GGA-PBEsol predicts that W2MoS3O6 (Cmmm) has a mean distance from S to its 2 nearest neighbours of 2.278 Å.
PBE+D3(BJ) predicts that selenium disulfide (C2, no. 5) has a mean distance from S to its 2 nearest neighbours of 2.173 Å and a mean distance from Se to its 2 nearest neighbours of 2.273 Å.